Calculations on solid C9H19BN2 (SMILES [BH3-]c1n(C(C)C)cc[n+]1C(C)C) (molecular crystal, sp. gr. P21/c, Z(primitive) = 4) with rev-vdW-DF2 (remark: this method missed its lab check on differences between like compounds) yield a zero-point energy difference (gas − solid) of -5.9 kJ/mol.